Computed values

[GGA-PBE] ordered Ta₀.₅Nb₀.₅P (Pmm2, #25): density of states N(E) averaged over approximately EF ± 0.2 eV = 0.187 states/eV per atom, mean Fermi speed = 3.371 10⁵ m/s
[LDA] PtTe (R3̄m, #166), (0001) biaxial strain, ε∥ = +2%, ε⊥ = 0: density of states N(E) averaged over approximately EF ± 0.2 eV = 0.498 states/eV per atom, mean Fermi speed = 7.520 10⁵ m/s, E(ε) − E(0) = 12.31 meV atom⁻¹, half-trace of the in-plane stress tensor (compression negative) = 4.267 GPa
[r²SCAN+rVV10] HfMoS₄ (P6̄m2, #187) (remark: doubtful): density of states N(E) averaged over approximately EF ± 0.2 eV = 0.119 states/eV per atom
[r²SCAN] Ni2Cu3Al3 (C2/m), +1.5% biaxial strain in the (010) plane: density of states N(E) averaged over approximately EF ± 0.2 eV = 0.323 states/eV per atom
[GGA-PBEsol] FeNi (C2/m, #12): density of states N(E) averaged over approximately EF ± 0.2 eV = 0.954 states/eV per atom, mean Fermi speed = 2.687 10⁵ m/s, spin polarization around the Fermi energy = -65.03 %, largest atomic spin magnetic moment = 2.599 μ_B [measured: Fe0.5Ni0.5 (alloy, Fm-3m): ordered moment 2.54 μB (single crystal, for Fe, 300 K, disordered, neutron scattering)]
[SCAN] K2MoCl6 (Fm-3m): density of states N(E) averaged over approximately EF ± 0.2 eV = 0.549 states/eV per atom, spin polarization around the Fermi energy = 100 %, largest atomic spin magnetic moment = 1.787 μ_B
[PW91] ordered PtGe₀.₅Si₀.₅ (Pmc2₁, #26), biaxially strained by +1% in the (001) plane: density of states N(E) averaged over approximately EF ± 0.2 eV = 0.241 states/eV per atom
[GGA-PBEsol] C₅Si₃V₂ (P3m1, #156), lattice fixed to that of W₂Si₃C₅: density of states N(E) averaged over approximately EF ± 0.2 eV = 0.418 states/eV per atom, spin polarization around the Fermi energy = 14.08 %, largest atomic spin magnetic moment = 0.445 μ_B
[revPBE] Ag₂HgSn (F4̄3m, #216): density of states N(E) averaged over approximately EF ± 0.2 eV = 0.411 states/eV per atom, mean Fermi speed = 10.23 10⁵ m/s
[LDA] Ni₃Zr (Pm3̄m, #221), lattice fixed to that of TiNi₃ (remark: doubtful: the average over energy may be far from the value at the Fermi level itself, and can even change the other way): density of states N(E) averaged over approximately EF ± 0.2 eV = 0.433 states/eV per atom, mean Fermi speed = 2.041 10⁵ m/s
[GGA-PBEsol] GePd₃Pt₃Si₂ (P6̄2m, #189), biaxially strained by +3.6% in the (0001) plane: density of states N(E) averaged over approximately EF ± 0.2 eV = 0.183 states/eV per atom
[MS2] NbS₂Se₂W (P3m1, #156): density of states N(E) averaged over approximately EF ± 0.2 eV = 0.458 states/eV per atom
[GGA-PBE] SnC (Fm-3m): density of states N(E) averaged over approximately EF ± 0.2 eV = 0.445 states/eV per atom, mean Fermi speed = 6.599 10⁵ m/s, Voigt–Reuss–Hill shear modulus = 98.50 GPa, Hill-averaged Young's modulus = 237.3 GPa, C11 = 242.2 GPa, C12 = 79.51 GPa
[PW91] cubic SrVO3 (Pm-3m): density of states N(E) averaged over approximately EF ± 0.2 eV = 0.317 states/eV per atom, largest atomic spin magnetic moment = 0.000 μ_B
[PBE+D3(BJ)] MgN₂Sn (P6̄m2, #187) (remark: doubtful): density of states N(E) averaged over approximately EF ± 0.2 eV = 0.050 states/eV per atom
[GGA-PBE] Mn2SeTe (P-6m2), +1.2% biaxial strain in the (0001) plane (remark: doubtful): density of states N(E) averaged over approximately EF ± 0.2 eV = 0.072 states/eV per atom